Simulation summary

formula & symmetry & system & method & remark & result \\
\hline
MoSi2 & - & step along [1-10] on the (110) surface, C11b structure, unreconstructed, one layer high, from the vicinal (2 2 -1) surface with terraces 15.6 Å wide, third lowest-energy edge termination in PBEsol at midway chemical potentials, whose least coordinated atom is Mo with 5 neighbours, with 1 fewer Si atom per period than the crystal and its terraces would have & DFT-PBEsol & - & drop in ledge energy per repeat length on geometry optimization 169 meV; number of extra broken bonds per step period relative to the terraces (3.13 Å cutoff) 4; translational period parallel to the ledge 4.51 Å; step height 2.26 Å \\
PTa & I41md & unsupported (100) film with a thickness of 0.5 nm, made, 3 atomic layers thick, [010] transport direction, T = 300 K & PBEsol on rescaled r2SCAN geometries & not checked against measurements & ballistic Landauer conductance per unit width at μ − E_F = -0.2 eV 2.70 G₀/nm; ballistic Landauer conductance per unit width at μ − E_F = -0.1 eV 3.06 G₀/nm; ballistic Landauer conductance per unit width at μ − E_F = +0.1 eV 3.76 G₀/nm; ballistic Landauer conductance per unit width at μ − E_F = +0.2 eV 3.65 G₀/nm \\
gas-phase H-loss channel [AlHF]⁺ → [AlF]⁺ + H & - & - & ωB97M-V//ωB97X-D3(BJ) & not checked against measurements & dissociation energy at 0 K 3.35 eV \\
Ru deposition on an Ru(0001) substrate by thermal ALD with sequential exposures to Ru(MeNC(Me)NMe)2(CO)2 and N2O & - & doses: 10 Pa for 2 s then 100 Pa for 10 s, with 5 s purges, Me-amd: N,N'-dimethylacetamidinate & a mean-field microkinetic model on r2SCAN+rVV10//rev-vdW-DF2 (worse than guessing on published processes) & this model missed its lab check; the model has no sink for the precursor's carbon, so any that stays limits growth; self-limited growth & net Ru GPC at 400 °C 4.8 atoms/nm² \\
gaseous TeO2Cl⁻ & - & singlet, anion of: chlorodioxotellurium & ωB97X-D3(BJ) & - & central atom–ligand distance d(Te–O) 1.796 Å; distance between Te and Cl 2.488 Å; Cl-Te-O bond angle 101 °; θ(O–Te–O) 108 ° \\
F-for-O substitution in the TiN(001)/a-HfO2/TiN(001) stack (excess O: 5.2 nm⁻²) & - & 1.9 Å from the terminating plane of the electrode at interface 1, local bonding 1 Hf + 1 Ti, density per area 8.6×10¹³ cm⁻² & DFT-r2SCAN & one site in one model; only its sign was checked against measurements & shift of the metal/oxide barrier for electrons (positive toward higher effective work function) -0.10 eV \\
adsorbed CH3CH on Si-terminated TaSi2(10-12) & - & - & optB88-vdW//rev-vdW-DF2 & the same calculation in rev-vdW-DF2 missed its lab check & formation energy relative to CH4(g) and H2(g) 1.16 eV \\
gaseous bis(tert-butylimido)bis(dimethylamido)tungsten (W(NtBu)2(NMe2)2) & - & C atom (bonded to N and 3 C; one of 2 alike), molecule in isolation & r2SCAN on r2SCAN+rVV10 geometries & - & atoms-in-molecules (AIM) charge on C in the ground state 0.46 e; Bader charge on core-ionised C, counting the hole's positive charge -0.64 e \\
one Ne atom on suspended graphene with a hexagonal hexavacancy whose 6 edge carbons are substituted with N & - & - & r2SCAN+rVV10 & r2SCAN+rVV10 missed its lab check on the few such cases measured & permeation transition-state energy relative to the gas phase 0.043 eV; E_ad at the equilibrium physisorption distance (negative means bound) -0.083 eV; permeation barrier height E(TS) − E(physisorbed) 0.126 eV \\
H interstitial near the amorphous ZrO2/amorphous Al2O3 interface & - & 5.8 Å inside a-ZrO2 from interface 2, coordinated by 1 O (q = +1) or 2 Zr (q = -1) & HISS & one site in one model; shallow levels aren't counted & q(E_F = E_VBM), a-ZrO2 1 e; thermodynamically stable charge state for E_F at the a-ZrO2 CBM -1 e \\
two-dimensional SnSe monolayer with the SnS-type lattice & - & at +2% strain along the armchair axis with the other axis held, in a form with no polar shift, on the polar form's lattice & HSE06 on r2SCAN+rVV10 geometries & not checked against measurements & total-energy difference E − E(polar) 112.31 meV per 4-atom cell \\
a-SiO2 with an OH site density of 4.1 sites/nm² & - & reaction O-[C3H9Si]* + Ru(EtCp)(dmpd) → O-Ru(EtCp)* + [C3H9Si]dmpd (Ru(EtCp)(dmpd) = (2,4-dimethylpentadienyl)(ethylcyclopentadienyl)ruthenium) at a full inhibitor layer of (dimethylamino)trimethylsilane (bound by SiMe3(NMe2) + H* → SiC3H9* + C2H7N; 2.8 per nm²), surface cell area 1.45 nm², p = 10 Pa & transition-state theory on rev-vdW-DF2//r2SCAN+rVV10 & not checked against measurements; from a constrained structure, not a true saddle; one patch of a glass that a learned potential made; the final products' energy is unknown; the slab has a lower form; with estimated vibrations & log10 of the site-normalized net reaction rate in s⁻¹ at 150 °C, with competing channels neglected -44.7; log10 of the site-normalized net reaction rate in s⁻¹ at 250 °C, with competing channels neglected -36.5; log10 of the site-normalized net reaction rate in s⁻¹ at 350 °C, with competing channels neglected -30.9 \\
the aqueous cleavage of the Si-N bond of SiF3-NHSiH3 (a cluster model of silicon nitride) by two HF & - & 3 further explicit waters, etchant at 1 mol/L, its parts already together, associative path & ωB97M-V/SMD//B3LYP-D4 & this method missed its lab check; in ωB97M-V/SMD it lies below a neighboring minimum, so is no barrier from that side & ΔG(separated reactants → TS2) at 25 °C (H transfer) 5.8 kJ/mol \\
oxygen vacancy near the a-Al2O3/a-InGa3Zn2O8 interface & - & 4.9 Å into the amorphous InGa3Zn2O8 from interface 1, total charge +1, reaction: H in the O vacancy → the vacancy + H on a nearby anion & r2SCAN + transition-state theory with a kT/h prefactor & one path at one site in one model; not checked against measurements & log10 of the zero-point-energy-corrected forward reaction frequency in Hz (s⁻¹) at 125 °C 4.5; log10 of the zero-point-energy-corrected forward reaction frequency in Hz (s⁻¹) at 400 °C 8.2; log10 of the backward rate constant in s⁻¹, including ZPE correction, at 125 °C 6.4; log10 of the backward rate constant in s⁻¹, including ZPE correction, at 400 °C 9.3 \\
amorphous In-Ga-Zn-O (In:Ga:Zn = 5:1:6) & - & Ga atom (bonded to 4 O; 3.99 Å from the defect) at an O vacancy (charge +2; the missing O was bonded to 2 In and 2 Zn; nearest metals Zn at 1.9 Å, In at 2.2 Å, In at 2.3 Å, Zn at 2.6 Å and Ga at 3.2 Å) & LAK on r2SCAN geometries & such values missed their lab check; a learned potential made the glass & ⁷¹Ga quadrupole coupling C_Q (eQV_zz/h) 18.6 MHz \\
gas-phase dissociation Mo(NtBu)2Br⁺ → Mo(NtBu)2 + Br⁺ & - & - & ωB97M-V//ωB97X-D3(BJ) & not checked against measurements; a ground state's spin is unsure & dissociation energy at 0 K 8.45 eV \\